Calculations on the reaction HCHO* → HCO* + H* on Ir(111) precovered with 1.9 (EtCp) per nm² (1.61 nm² cell) with rev-vdW-DF2 (remark: this method missed its lab check on clean surfaces' barriers; any barrier to entering the layer is left out; the saddle is mainly another motion than the bond's breaking) yield a transition-state energy relative to the gas-phase reactant of -0.88 eV.

With rev-vdW-DF2, we obtain for H$_2$ adsorbed on the mixed nickel/silicon-terminated (111) face of NiSi already covered with 6.9 chlorine atoms per square nanometer (surface cell area 1.16 nm²) a d_H–H of the adsorbed species of 0.75 angstrom.

With DFT (r2SCAN), we obtain for an O atom (bonded to 3 Ga; to 3 Ga and 1 Zn without the defect; 2.93 Å from the defect) at interstitial H (charge -1; as H on metal; nearest metals Ga at 1.5 Å, Zn at 2.3 Å, Ga at 3.1 Å, Ga at 3.2 Å and Ga at 3.2 Å) in amorphous phase of In-Ga-Zn-O with 1:2:1 cation stoichiometry (remark: such values missed their lab check; a learned potential made the glass; usually not the lowest form at this charge) an electric quadrupole coupling constant C_Q of the O-17 nucleus of 4.76 MHz and an electric-field-gradient (EFG) asymmetry η of 0.27.

Calculations on a free-standing (011)-oriented film of polar orthorhombic HfO$_2$ (Pmn21, 5 cation layers thick) (indexed on a 3.4 × 5.1 × 3.8 Å cell, with 2 × (O replaced by 2 F) on each face per 43 Å² cell, faces named by its polarization as cut) with r²SCAN+rVV10 (remark: not checked against measurements; the film left that phase as it relaxed, and what it became depends on the search; the k-mesh can miss a band edge) yield an ionization energy I at the face with positive polarization charge of 8.52 eV, an ionisation energy at the polarisation's negative face of 8.52 eV, an electron affinity E$_{vac}$ − E$_C$ on the side with positive bound polarization charge of 3.60 eV, an electron affinity of the negative polar surface of 3.60 eV and a theoretical band gap (counting any surface states) of 4.92 eV.

With r²SCAN+rVV10, we obtain for a surface N atom (bonded to H and 3 Ti, and to Al of the adsorbate; 0.2 Å above the adsorbate-free surface's top heavy atom) beside the adsorbed product of the step N-H* + AlCl3 → N-AlCl2* + HCl on (111) surface of TiN with a full NH overlayer where the next nitrogen layer would lie (surface concentration Γ = 1.08 nm⁻²) (remark: an idealized termination; the product may have lower forms) a length of the N–H bond of 1.02 angstrom, a minimum N–Ti bond length of 2.12 angstrom, a distance from N to its farthest bonded Ti neighbor of 2.33 angstrom and a N(surface)-Al(adsorbate) bond distance of 1.94 angstrom.

With DFT (r2SCAN), we obtain for Fe diffusion via vacancies in cubic CHf (Fm-3m) (substitutional on the C site, paired with V_C) (remark: not checked against measurements; activation energies built on it missed their lab check) an activation energy for migration in three dimensions of 2.85 eV and a highest saddle-point energy for solute jumps, relative to the most stable solute–vacancy pair of 0.46 eV.

With DFT (r2SCAN), we obtain for a silicon vacancy near the interface between SiO$_2$ and Si$_{0.75}$Ge$_{0.25}$(001) strained to the Si lattice (0.9 angstroms inside the Si$_{0.75}$Ge$_{0.25}$ from interface 1) (remark: one site in one model; shallow levels aren't counted; the defect moves or rebonds away from this site; includes a wider rearrangement of the stack) a stable charge state at the VBM of Si$_{0.75}$Ge$_{0.25}$ of 0.00 e and a stable charge q at the Si$_{0.75}$Ge$_{0.25}$ conduction-band edge Fermi level position of -1 e.

Calculations on an F atom (bonded to Si of the surface) of reacted F2 (split into CH3F (with CH3 from the slab, with no bond to the surface) and F (on Si)) on CH$_3$-terminated Si(111) (one CH$_3$ per surface Si atom) (surface concentration Γ = 0.87 nm⁻²) with HSE06 ΔSCF on r²SCAN+rVV10 geometries (remark: not checked against measurements; other products may be lower) yield a BE(F 1s) − BE(F 1s, F bonded to F in F$_2$ gas) of -7.36 eV.

Calculations on a Ga atom (with a share of the trapped electrons; neighbours O at 1.90, 1.90 and 1.97 Å; nearest metal In at 2.71 Å; 1.44 Å from the defect) at an O vacancy with one H 2.1 Å away (charge -1; as H on metal; the missing O was bonded to 1 In and 2 Ga; the metals nearest to the vacant site are Ga at 1.4 Å, In at 1.7 Å, Ga at 2.5 Å, Ga at 3.4 Å and Ga at 3.4 Å) in amorphous InGaO_x (In/Ga = 1/1) with HSE06 on r²SCAN geometries (remark: such values missed their lab check; a learned potential made the glass; the structure isn't a minimum in HSE06; metals trap two of the electrons, and in HSE06 such forms are almost never as stable as charge +1) yield a C_Q(⁷¹Ga) of -20.5 MHz and an electric-field-gradient (EFG) asymmetry η of 0.60.

Calculations on the reaction Ru(Me-amd)(CO)* → Ru(CO)* + Me-amd* on Ru(10-15) precovered with 11.8 O per nm² (1.35 nm² cell, Me-amd: N,N'-dimethylacetamidinate) with harmonic transition-state theory on r²SCAN+rVV10//rev-vdW-DF2 (remark: the same calculation in rev-vdW-DF2 missed its lab check on clean surfaces' barriers; the saddle has no imaginary mode on a rigid slab; the search may have missed a lower arrangement of the layer; DFT didn't follow the whole path) yield a log10 k$_{fwd}$ (s⁻¹) at 200 °C of 0.0, a log10 k$_{fwd}$ (s⁻¹) at 300 °C of 1.9 and a log10 k$_{fwd}$ (s⁻¹) at 400 °C of 3.2.

Calculations on a parallel bilayer of CdI2-type ZnCl2 sliding from AbC AbC to AbC BcA stacking (atomic planes listed from the bottom, A/B/C for anions and a/b/c for cations) with rev-vdW-DF2 (remark: not checked against measurements; this method probably binds layers somewhat too strongly) yield a binding energy between the layers in AbC AbC stacking of 13.12 meV/Å^2, a sliding energy barrier from AbC AbC stacking of 10.02 meV per unit cell, an energy barrier per unit area for interlayer sliding away from AbC AbC stacking of 0.918 meV/Å^2 and an E$_b$ for sliding from AbC BcA stacking of 8.88 meV per unit cell.

Calculations on the reaction Ni(Me-amd)2(g) + 4 Zn(C2H5)2(g) → Ni(s) + 4 Zn(g) + 10 C2H4(g) + 4 HCN(g) + 7 H2(g) (Me-amd: N,N'-dimethylacetamidinate) with CCSD(T) with measured sublimation enthalpies yield an enthalpy of reaction at 298 K of 13.88 eV.

With r²SCAN with HSE06 band edges, we obtain for Pt at an interstitial site in CuAu-ordered AlAs$_2$Ga (ordered alloy, chemical potentials referenced to the elemental phases) (remark: a lower state may be missing; not checked against measurements) an E$_{form}$ (E$_F$ at midgap) of 1.54 eV and an equilibrium charge state for a mid-gap Fermi level of 0.00 e.

Calculations on near-interface Ga vacancy in a pseudomorphic Al$_{0.5}$Ga$_{0.5}$N/GaN(0001) heterostructure (3.6 Å deep in GaN from interface 1, the Ga-polar (0001) face of GaN in contact with Al$_{0.5}$Ga$_{0.5}$N, 4-fold N coordinated) with HISS (remark: one site in one model; the defect moves or rebonds away from this site; the same calculation in HSE06 missed its lab check) yield a trap energy E$_T$ − E$_V$ for the +3/0 transition, with respect to the GaN valence band of 1.00 eV.

With hybrid DFT (HSE06), we obtain for the N–Sc complex (N$_\text{O}$–Sc$_\text{Hf}$) in HfO$_4$Zr (Pc) (polar orthorhombic phase, Hf and Zr in alternate (001) planes, charge +3, spin 1/2, on the O site with 2 Hf and 1 Zr at a mean 2.11 Å, about C1 symmetry, nucleus: O with 2 Hf at 2.10 to 2.35 Å and 2 Zr at 2.22 to 2.23 Å, 3.61 Å from the atom with the most spin) a principal component of A(¹⁷O) with the smallest absolute value of -1.50 MHz, an intermediate-magnitude principal value of the ¹⁷O hyperfine tensor of -1.55 MHz, an oxygen-17 hyperfine interaction tensor eigenvalue farthest from zero of -6.19 MHz and a core-polarisation term of the isotropic ¹⁷O HFCC of 1.13 MHz.

With RPBE//r²SCAN+rVV10, we obtain for the etch reaction GaF3(s) + 2 H2O(g) → GaF(OH)2(g) + 2 HF(g) of bulk solid phase of GaF$_3$ (R-3c) (remark: only r2SCAN+rVV10 has a lab check's verdict) an overall reaction energy per atom removed of 1.55 eV.

Calculations on fcc Al symmetric tilt Σ5 (310)/[001] GB with H solute (one solute per 1.01 nm² of boundary area) with DFT (r2SCAN) (remark: not checked against measurements) yield a segregation energy of the interstitial solute to the free surface, referenced to an interstitial site in bulk Al, most favourable site on either fracture surface (negative favours segregation) of -0.92 eV.

Calculations on the pre-reaction complex of the gas-phase silylation Ta(CH$_3$)$_3$Cl$_2$ + Si$_2$H$_6$ → Ta(SiH$_3$)(CH$_3$)$_2$Cl$_2$ + SiH$_3$CH$_3$ (2S+1 = 1) with PBE0-D3(BJ)//ωB97X-D3(BJ) (remark: not checked against measurements) yield an enthalpy change from the free reactants at 298 K of -9.3 kJ/mol.

Calculations on Si interstitial defect near the interface between SiO$_2$ and the underlying Si$_3$N$_4$ (0.5 Å from interface 1 on the a-SiO$_2$ side, q = +2: 1 N + 3 O neighbours, q = -1: 1 O + 1 Si neighbours) with TASK (remark: one site in one model; shallow levels aren't counted; includes a wider rearrangement of the stack; probably a metastable form; the defect moves or rebonds away from this site) yield a thermodynamically stable charge state with E$_F$ at the valence band maximum of amorphous Si$_3$N$_4$ of 2 e.

With PBEsol on r²SCAN+rVV10 geometries, we obtain for a wurtzite Al$_{0.67}$Sc$_{0.33}$N(0001) thin-film capacitor with its top and bottom Mo(110) electrodes shorted together (8 cation planes thick, ordered alloy with zigzag chains of the rarer cation, bcc Mo strained to fit the film, abrupt single-domain model, with W in place of the metal of the electrode's first plane at its top interface, polarized toward the top interface) (remark: the same calculation in HSE06 missed its lab check) a Φ$_n$ (P pointing away from the interface) of 0.85 eV, an electron barrier height for polarization directed toward the interface of 1.23 eV, a depth of the valence-band maximum below the electrode Fermi level (P away from the interface) of 2.02 eV and a Φ$_p$ (P pointing toward the interface) of 1.64 eV.

With RPBE, we obtain for Ru diffusion along the coincidence interface of Rh(111) with Si-terminated 3C-SiC(111) (matched at 4:3 surface cells, rotated by 30°, SiC strained by 0.7% and 0.7%) (remark: the same calculation in r2SCAN missed its lab check; an idealized interface) a migration energy of the Ru–vacancy pair on Rh sites along [-101] of 1.88 eV and a migration energy of the Ru–vacancy pair on Rh sites along [1-21] of 1.88 eV.

With hybrid DFT (HSE06), we obtain for the Mg–N complex (Mg$_\text{Ti}$–N$_\text{O}$) in anatase O$_2$Ti (I4$_1$/amd) (charge 0, spin 1/2, about Cs symmetry, nucleus: Ti with 5 O at 1.85 to 2.11 Å and 1 N at 1.95 Å, 1.95 Å from the atom with the most spin) a p contribution to the site's PAW-sphere spin magnetisation of -0.002 electrons and a N$_d$↑ − N$_d$↓ in the atom's PAW sphere of -0.024 electrons.

Calculations on the C–vacancy complex (C$_\text{i}$–v$_\text{Al}$) in orthorhombic Al$_3$Ni (Pnma) (Al vacancy at Wyckoff 4c) with r²SCAN + defect scattering theory (remark: not checked against measurements) yield a direction-averaged residual resistivity per atomic percent in the dilute limit of 32.6 μΩ cm per at.%, an a-axis residual resistivity per atomic percent in the dilute limit of 33.9 μΩ cm per at.%, a b-axis residual resistivity per atomic percent in the dilute limit of 24.3 μΩ cm per at.% and a Δρ$_0$,c per at.% in the dilute limit of 39.6 μΩ cm per at.%.

Calculations on Si–N bond cleavage in SiF$_3$-NHCH$_3$ (a cluster model of SiCN) by H$_3$PO$_4$ in aqueous solution (associative pathway, 3 additional explicit waters, etchant concentration 1 mol/L) with PBE0-D3(BJ)/SMD//B3LYP-D4 (remark: this method missed its lab check) yield a ΔG$_{IM4}$ relative to the sum of the isolated reactants (adduct, T = 25 °C) of -59.9 kJ/mol, a free-energy difference at 25 °C (fifth transition state, with Si–N cleavage, minus separated reactants) of 3.1 kJ/mol and a ΔG of the product complex vs. separated reactants (25 °C) of -91.4 kJ/mol.

With hybrid DFT (HSE06), we obtain for interstitial Ti in cubic BAs (F-43m) (charge +1, 3 unpaired electrons) an isotropic on-site force constant of Ti of 23.3 eV/Å².

With optB86b-vdW on r²SCAN geometries, we obtain for a neutral Al vacancy defect in cubic AlSc (Pm-3m) (remark: not checked against measurements) an E$_f$ (bulk Al reference) of 1.44 eV.

With PBEsol ΔSCF on r²SCAN+rVV10 geometries, we obtain for a surface Al atom (bonded to 6 Ni and 3 Al, and to Cl of the adsorbate; 0.1 Å above the adsorbate-free surface's top heavy atom) beside intact adsorbed WOCl4 on bare, unpassivated (110) NiAl (surface concentration Γ = 1.08 nm⁻²) (remark: its lab check passed, but had no case like this; partly dissociated, with a bond stretched by over 18%; its calibration, in a metal, may not carry over) a binding energy of the Al 2p3/2 photoemission line (zero at the Fermi level, calibrated using one measured line) of 72.88 eV.

Calculations on Zn/TiC(100) (single adatom, bare surface) (unreacted adsorbed state) with RPBE (remark: the same calculation in r2SCAN+rVV10 missed its lab check) yield an energy released on adsorbing a free atom from vacuum (positive if exothermic) of 0.04 eV.

With DFT (r2SCAN), we obtain for a Zn atom (bonded to 4 O; 2.58 Å from the defect) at an O vacancy (charge +2; the missing O was bonded to 2 In and 1 Zn; nearest metals In at 2.4 Å, Zn at 2.6 Å, In at 2.8 Å, In at 3.0 Å and In at 3.1 Å) in amorphous InZnO_x (In/Zn = 2/1) (remark: not checked against measurements; a learned potential made the glass; without the cell's charged background, about 0.2 eV higher per unit of positive charge; with the core hole its sign may differ) an initial-state ΔBE(Zn 1s) vs. the Zn mean in the defect-free film of 0.39 eV and a ΔE$_B$(Zn 1s, initial state) with respect to the same site in the defect-free cell of 0.28 eV.

Calculations on cyclo-CH$_2$CH$_2$CH$_2$CH$_2$CH$_2$ adsorbed on Rh(100) with r²SCAN+rVV10//rev-vdW-DF2 (remark: the same calculation in rev-vdW-DF2 missed its lab check on binding energies) yield a harmonic Gibbs free energy of adsorption at 10 Pa and 200 °C of 0.30 eV, a harmonic Gibbs free energy of adsorption at 10 Pa and 300 °C of 0.54 eV and a harmonic Gibbs free energy of adsorption at 10 Pa and 400 °C of 0.78 eV.

Calculations on the 4H polytype of SiC (P6₃mc) with vanadium substituted for 2.78% of its carbon atoms (1.3×10²¹ dopants per cm³) (supercell with periodic neutral dopants, hexagonal site, 4 nearest-neighbour Si, lattice vectors of the undoped host (r2SCAN), site symmetry m, scalar-relativistic (no SOC)) with DFT (r2SCAN) (remark: not checked against measurements; another form is close in energy, and other methods may prefer it) yield a theoretical centroid of the lowest majority-spin V-d-derived gap state relative to E$_{VBM}$ of 0.46 eV, a theoretical bottom of the lowest majority-spin V d level in the gap (above the valence band edge) of 0.26 eV, a theoretical lowest majority-spin V d defect level in the band gap, top relative to the VBM of 0.65 eV, a fractional occupation of the lowest majority-channel V d level in the gap of 100 % and a share on V of the lowest majority-spin V d level in the gap of 48 %.

With r²SCAN+rVV10, we obtain for the reaction Si-H + HCl → Si-Cl + H2 of one molecule with one Si-H bond in a-Si:H with C_H = 10 at.% (simulation cell: H$_{12}$Si$_{108}$) (attack on Si at one representative 1.5 Å bond, its nearest-neighbour distances being 1.50 Å to H and 2.33, 2.35 and 2.48 Å to Si, with the outgoing H attached to 1 Si) (remark: barely checked against measurements; a learned potential made the glass; some cells of the glass have a lower form; probably about 0.2 eV too low, to judge by coupled cluster on molecules) a transition state energy E$_{TS}$ (referenced to the free gas and pristine glass) of 1.06 eV.